Task: estimate the r2SCAN result for Li8CeO6 (space group R-3).
Answer: mean Bader charge on lithium atoms 0.88 e, mean Bader charge on cerium atoms 2.25 e and mean Bader charge on oxygen atoms -1.55 e

Q: What does r2SCAN give for Na$_{2}$BaOsO$_{5}$ (space group #71)?
A: The mean Bader charge on sodium atoms is 0.89 e, the mean Bader charge on barium atoms is 1.60 e, the mean Bader charge on osmium atoms is 2.53 e and the mean Bader charge on oxygen atoms is -1.18 e.

Q: What does r2SCAN give for BaPtAg (space group #187)?
A: The mean Bader charge on barium atoms is 1.34 e, the mean Bader charge on platinum atoms is -1.05 e and the mean Bader charge on silver atoms is -0.29 e.

Q: What does r²SCAN+rVV10 give for Rb$_{5}$I$_{4}$Cl (space group #71)?
A: The mean Bader charge on rubidium atoms is 0.83 e, the mean Bader charge on iodine atoms is -0.82 e and the mean Bader charge on chlorine atoms is -0.87 e.

Task: estimate the r2SCAN result for Sc4Ni3Rh (space group Pmmm).
Answer: mean Bader charge on scandium atoms 1.51 e, mean Bader charge on nickel atoms -1.43 e and mean Bader charge on rhodium atoms -1.74 e

Task: estimate the r²SCAN+rVV10 result for Tl2SnS3 (space group P-1).
Answer: mean Bader charge on thallium atoms 0.63 e, mean Bader charge on tin atoms 1.55 e and mean Bader charge on sulfur atoms -0.94 e

Task: estimate the r²SCAN+U result for MnIrO4 (space group I41md).
Answer: mean Bader charge on manganese atoms 2.00 e, mean Bader charge on iridium atoms 1.95 e and mean Bader charge on oxygen atoms -0.99 e

Task: estimate the r2SCAN result for FeRh$_{2}$Pt$_{9}$ (space group #123).
Answer: mean Bader charge on iron atoms 1.06 e, mean Bader charge on rhodium atoms 0.25 e and mean Bader charge on platinum atoms -0.17 e

Q: What does r2SCAN give for YSc$_{2}$CBi (space group #123)?
A: The mean Bader charge on yttrium atoms is 1.54 e, the mean Bader charge on scandium atoms is 1.46 e, the mean Bader charge on carbon atoms is -2.43 e and the mean Bader charge on bismuth atoms is -2.03 e.

Q: What does r2SCAN give for K$_{3}$Sc$_{2}$InO$_{6}$ (space group #12)?
A: The mean Bader charge on potassium atoms is 0.81 e, the mean Bader charge on scandium atoms is 2.08 e, the mean Bader charge on indium atoms is 1.87 e and the mean Bader charge on oxygen atoms is -1.41 e.

Q: What does r2SCAN give for Pb$_{2}$(BO$_{3}$)Br (space group #150)?
A: The mean Bader charge on lead atoms is 1.40 e, the mean Bader charge on boron atoms is 2.41 e, the mean Bader charge on oxygen atoms is -1.49 e and the mean Bader charge on bromine atoms is -0.74 e.

Task: estimate the r2SCAN result for MnGa$_{2}$Al$_{6}$ (space group #189).
Answer: mean Bader charge on manganese atoms -1.49 e, mean Bader charge on gallium atoms -1.56 e and mean Bader charge on aluminum atoms 0.77 e